Computed values

## MFM capacitor at V = 0 (film: Pca21 Hf0.5Zr0.5O2 (001), both electrodes: W (110)), 8 cation planes thick, ordered alloy, bcc W strained to fit the film, abrupt single-domain model, polarization counted from cubic fluorite, with V in place of all the outermost cations and 1/2 O added for each outermost cation at its top interface, polarized away from the top interface, at the interface that the polarization points toward
r²SCAN+rVV10 results
remark: not checked against measurements
2D density of Hf(film)···W(electrode) close contacts: 15.1 per nm²
shortest distance from a film hafnium atom to an electrode tungsten atom: 2.86 angstrom
average Hf–W contact length (Hf in the film, W in the electrode): 3.31 angstrom